Simulation summary

PET-OMat-S (machine-learned potential) predicts that MnHgTe2 (space group P3m1) (remark: not the ground state) has an elastic constant C44 of 9.88 GPa, a Poisson's ratio (Hill average) of 0.349, a longitudinal speed of sound in a polycrystal of 2.852 km/s, a transverse speed of sound in a polycrystal of 1.375 km/s and an elastic Debye temperature of 141.7 K.
PBEsol gives Ba3Mg2Cu2As4 (space group P-3m1) (on the lattice of Ba3Mg2Cu2Sb4) an elastic constant C44 of 21.00 GPa and a Poisson's ratio (Hill average) of 0.204.
r2SCAN+rVV10 gives Sr (space group Im-3m) an elastic constant C44 of 10.83 GPa and a Poisson's ratio (Hill average) of 0.321. Experimentally, Sr (α (A1), Fm-3m) has a Poisson's ratio of 0.28 (298 K).
SevenNet-l3i5 (machine-learned potential) predicts that ordered Nb2.5Ta0.5W2 (space group P4/mmm) has an elastic constant C44 of 30.00 GPa, a Poisson's ratio (Hill average) of 0.421, a longitudinal speed of sound in a polycrystal of 4.550 km/s, a transverse speed of sound in a polycrystal of 1.684 km/s and an elastic Debye temperature of 220.1 K.
MACE-MPA-0+D3(BJ) (machine-learned potential) predicts that AuCa2O2Cl (space group R-3m) has an elastic constant C44 of 16.02 GPa, a Poisson's ratio (Hill average) of 0.357, a longitudinal speed of sound in a polycrystal of 4.353 km/s, a transverse speed of sound in a polycrystal of 2.055 km/s and an elastic Debye temperature of 258.5 K.
MACE-MPA-0 (machine-learned potential) predicts that Zr2TiNb2N5 (space group R3m) has an elastic constant C44 of 146.8 GPa, a Poisson's ratio (Hill average) of 0.330, a longitudinal speed of sound in a polycrystal of 7.566 km/s, a transverse speed of sound in a polycrystal of 3.809 km/s and an elastic Debye temperature of 568.4 K.
MACE-MPA-0 (machine-learned potential) predicts that Zr3SnBa2O9 (space group P4/mmm) has an elastic constant C44 of 27.84 GPa, a Poisson's ratio (Hill average) of 0.341, a longitudinal speed of sound in a polycrystal of 6.237 km/s, a transverse speed of sound in a polycrystal of 3.062 km/s and an elastic Debye temperature of 413.4 K.
MACE-MPA-0 (machine-learned potential) gives Cu3AgCo (space group R3m) an elastic constant C44 of 36.04 GPa, a Poisson's ratio (Hill average) of 0.343, a longitudinal speed of sound in a polycrystal of 4.516 km/s, a transverse speed of sound in a polycrystal of 2.210 km/s and an elastic Debye temperature of 313.0 K.
PET-OMat-S (machine-learned potential) gives NbCo3Si5 (space group I-4m2) an elastic constant C44 of 44.60 GPa, a Poisson's ratio (Hill average) of 0.347, a longitudinal speed of sound in a polycrystal of 6.662 km/s, a transverse speed of sound in a polycrystal of 3.228 km/s and an elastic Debye temperature of 451.2 K.
SevenNet-0 (machine-learned potential) predicts that SnNiIr2 (space group P4/mmm) has an elastic constant C44 of 51.13 GPa, a Poisson's ratio (Hill average) of 0.393, a longitudinal speed of sound in a polycrystal of 4.209 km/s, a transverse speed of sound in a polycrystal of 1.767 km/s and an elastic Debye temperature of 240.3 K.
PET-OMat-S (machine-learned potential) predicts that Zn4AuAgCu6 (space group I4/mmm) has an elastic constant C44 of 70.42 GPa, a Poisson's ratio (Hill average) of 0.391, a longitudinal speed of sound in a polycrystal of 4.011 km/s, a transverse speed of sound in a polycrystal of 1.700 km/s and an elastic Debye temperature of 239.9 K.
PBEsol predicts that ordered HfGa0.5Al1.5 (space group R-3m) has an elastic constant C44 of 98.75 GPa, a Poisson's ratio (Hill average) of 0.194, a longitudinal speed of sound in a polycrystal of 5.490 km/s, a transverse speed of sound in a polycrystal of 3.383 km/s and an elastic Debye temperature of 434.7 K.
Stillinger-Weber (force field) predicts that ordered Hg0.5Zn0.5S0.5Se0.5 (space group R3m) has an elastic constant C44 of 25.20 GPa, a Poisson's ratio (Hill average) of 0.334, a longitudinal speed of sound in a polycrystal of 3.942 km/s, a transverse speed of sound in a polycrystal of 1.966 km/s and an elastic Debye temperature of 228.4 K.
MACE-MPA-0 (machine-learned potential) predicts that Zn4O3Se (space group I-42m) has an elastic constant C44 of 52.01 GPa, a Poisson's ratio (Hill average) of 0.345, a longitudinal speed of sound in a polycrystal of 5.219 km/s, a transverse speed of sound in a polycrystal of 2.541 km/s and an elastic Debye temperature of 347.8 K.
PBEsol gives Zn3Mg3S4Te2 (space group P3m1) an elastic constant C44 of 11.37 GPa, a Poisson's ratio (Hill average) of 0.353, a longitudinal speed of sound in a polycrystal of 4.544 km/s, a transverse speed of sound in a polycrystal of 2.165 km/s and an elastic Debye temperature of 252.0 K.
SevenNet-l3i5 (machine-learned potential) gives MnNi6In (space group P4/mmm) an elastic constant C44 of 91.62 GPa, a Poisson's ratio (Hill average) of 0.333, a longitudinal speed of sound in a polycrystal of 5.042 km/s, a transverse speed of sound in a polycrystal of 2.525 km/s and an elastic Debye temperature of 369.6 K.
r2SCAN predicts that InPd2Zn (space group Fm-3m) has an elastic constant C44 of 57.05 GPa and a Poisson's ratio (Hill average) of 0.422.
EAM (force field) gives Fe7Pd2 (space group P-3m1) an elastic constant C44 of 59.70 GPa, a Poisson's ratio (Hill average) of 0.331, a longitudinal speed of sound in a polycrystal of 5.503 km/s, a transverse speed of sound in a polycrystal of 2.764 km/s and an elastic Debye temperature of 400.1 K.
PET-MAD-S 1.6 (machine-learned potential) gives tetragonal GeS2 (space group I-42d) an elastic constant C44 of 27.02 GPa, a Poisson's ratio (Hill average) of 0.228, a longitudinal speed of sound in a polycrystal of 3.901 km/s, a transverse speed of sound in a polycrystal of 2.317 km/s and an elastic Debye temperature of 263.7 K. In experiments on GeS2 (amorphous), the Debye temperature is 170 K (low-temperature limit).
EAM (force field) predicts that NiCu5Al4 (space group P3m1) has an elastic constant C44 of 20.97 GPa, a Poisson's ratio (Hill average) of 0.373, a longitudinal speed of sound in a polycrystal of 4.296 km/s, a transverse speed of sound in a polycrystal of 1.931 km/s and an elastic Debye temperature of 270.2 K.
PET-OMat-S (machine-learned potential) gives Ru7Mo6 (space group R-3m) an elastic constant C44 of 59.40 GPa, a Poisson's ratio (Hill average) of 0.359, a longitudinal speed of sound in a polycrystal of 5.841 km/s, a transverse speed of sound in a polycrystal of 2.739 km/s and an elastic Debye temperature of 371.7 K.
PET-OMat-S (machine-learned potential) predicts that In4Au4PdNi3Pt4 (space group I4mm) has an elastic constant C44 of 64.80 GPa, a Poisson's ratio (Hill average) of 0.415, a longitudinal speed of sound in a polycrystal of 3.508 km/s, a transverse speed of sound in a polycrystal of 1.337 km/s and an elastic Debye temperature of 177.6 K.
CHGNet 0.3.0 (machine-learned potential) gives ZrCdF6 (space group R-3) (remark: doubtful: the cell is unstable against strain in DFT) an elastic constant C44 of 18.15 GPa, a Poisson's ratio (Hill average) of 0.057, a longitudinal speed of sound in a polycrystal of 2.337 km/s, a transverse speed of sound in a polycrystal of 1.601 km/s and an elastic Debye temperature of 195.7 K.
PET-OMat-S (machine-learned potential) gives LiAgAlGaS4 (space group I-4) an elastic constant C44 of 30.23 GPa, a Poisson's ratio (Hill average) of 0.318, a longitudinal speed of sound in a polycrystal of 4.900 km/s, a transverse speed of sound in a polycrystal of 2.533 km/s and an elastic Debye temperature of 305.6 K.